Relaxed structures from a DFT study of the aqueous cleavage of the Si-O bond of Si(OSiH3)(OH)2-OSiH3 (a cluster model of SiO2) by HF2⁻; 1 further explicit water

They can include metastable forms and fragments. Learned potentials proposed many of the starting structures.

The reactants' complex (2 F, 11 H, 5 O and 3 Si atoms, charge -1, singlet), relaxed in B3LYP-D4 in a continuum of water:
21
pbc="F F F"
O -1.377 0.267 1.761
Si -0.431 0.791 0.546
O 1.121 1.031 0.976
O -0.511 -0.272 -0.69
Si 0.215 -0.992 -1.978
O -1.028 2.231 0.09
Si -1.699 3.127 -1.116
F 0.928 -3.079 1.682
F -0.973 -2.169 2.561
O 2.646 -1.16 1.043
H -1.234 -0.662 2.091
H 1.717 0.232 1.012
H -0.635 -0.792 -3.175
H 0.357 -2.441 -1.706
H 1.553 -0.397 -2.214
H -3.157 3.259 -0.881
H -1.466 2.468 -2.425
H -1.072 4.468 -1.111
H -0.007 -2.636 2.113
H 2.035 -1.91 1.25
H 3.019 -1.366 0.172

The products' complex (2 F, 11 H, 5 O and 3 Si atoms, charge -1, singlet), relaxed in B3LYP-D4 in a continuum of water:
21
pbc="F F F"
O -0.711 2.139 0.465
Si 0.552 1.861 -0.5
O 0.181 1.156 -1.909
O 1.753 1.061 0.233
Si 2.397 0.403 1.598
O -0.552 -1.457 1.189
Si 0.002 -2.481 0.027
F -2.363 0.245 0.6
F 1.17 3.308 -0.854
O -2.159 -0.103 -1.966
H -1.41 1.411 0.565
H -0.701 0.691 -2.001
H 1.487 0.607 2.749
H 2.625 -1.042 1.375
H 3.694 1.069 1.866
H -1.114 -3.211 -0.633
H 0.773 -1.772 -1.027
H 0.893 -3.457 0.698
H -1.288 -0.809 0.97
H -2.377 0.007 -0.999
H -2.853 0.373 -2.446

An intermediate (2 F, 11 H, 5 O and 3 Si atoms, charge -1, singlet), relaxed in B3LYP-D4 in a continuum of water:
21
pbc="F F F"
O -1.639 -0.37 -0.734
Si -0.256 0.089 0.294
O -0.573 1.716 0.011
O -0.952 -0.65 1.615
Si -0.478 -0.882 3.174
O 0.732 -0.772 -0.73
Si 2.35 -1.067 -0.782
F 1.132 0.543 1.268
F -1.587 -0.234 -3.102
O -0.599 2.37 -2.731
H -2.496 -0.05 -0.415
H 0.032 2.309 0.481
H -0.295 0.403 3.893
H 0.775 -1.672 3.254
H -1.562 -1.645 3.84
H 3.133 0.184 -0.931
H 2.59 -1.921 -1.971
H 2.813 -1.795 0.425
H -1.609 -0.303 -2.041
H -0.931 1.513 -3.061
H -0.581 2.234 -1.759
